Formula  Space group  System  Functional  Remark  Result
diamond cubic silicon  -  Pt substitutional complexed with the H interstitial, spin state with total moment 0 μB for defect charge +1 and 1 μB for defect charge 0  HISS  such values missed their lab check  reorganization energy in charge state +1, from the optimized geometry of charge state 0 0.19 eV; reorganization energy in charge state 0, from the optimized geometry of charge state +1 0.22 eV
β-gallium(III) oxide  -  Fe on the Ga site, Ga site type: 6 × O at mean 2.00 Å, spin polarization 4 μB at q = +1 and 5 μB at q = 0  DD-r²SCAN  the spin is unsure; such values missed their lab check  reorganization energy in charge state +1, from the optimized geometry of charge state 0 0.90 eV; Huang–Rhys factor in charge state +1, starting from the geometry of charge state 0 20; effective phonon energy ħΩ in charge state +1, along the +1/0 configuration coordinate 37 meV; reorganization energy in charge state 0, from the optimized geometry of charge state +1 1.16 eV; Huang–Rhys factor in charge state 0, starting from the geometry of charge state +1 25; effective phonon energy ħΩ in charge state 0, along the +1/0 configuration coordinate 40 meV
monoclinic hafnia  P2_1/c  Ir interstitial, M_tot = 1 μ_B at q = 0, M_tot = 0 μ_B at q = -1, metastable state at q = 0  DD-r²SCAN  one charge is never the lowest (negative U); such values missed their lab check  reorganization energy in charge state 0, from the optimized geometry of charge state -1 1.10 eV; Huang–Rhys factor in charge state 0, starting from the geometry of charge state -1 31; effective phonon energy ħΩ in charge state 0, along the 0/-1 configuration coordinate 29 meV; reorganization energy in charge state -1, from the optimized geometry of charge state 0 1.16 eV; Huang–Rhys factor in charge state -1, starting from the geometry of charge state 0 32; effective phonon energy ħΩ in charge state -1, along the 0/-1 configuration coordinate 30 meV
zinc-blende Si0.5Ge0.5  -  Mn interstitial, alloy with ordered site occupancy, spin-only moment 5 μ_B at charge state +2, 4 μ_B at charge state +1  DD-r²SCAN  such values missed their lab check  reorganization energy in charge state +2, from the optimized geometry of charge state +1 0.09 eV; Huang–Rhys factor in charge state +2, starting from the geometry of charge state +1 4.4; effective phonon energy ħΩ in charge state +2, along the +2/+1 configuration coordinate 20 meV; reorganization energy in charge state +1, from the optimized geometry of charge state +2 0.08 eV; Huang–Rhys factor in charge state +1, starting from the geometry of charge state +2 4.1; effective phonon energy ħΩ in charge state +1, along the +2/+1 configuration coordinate 21 meV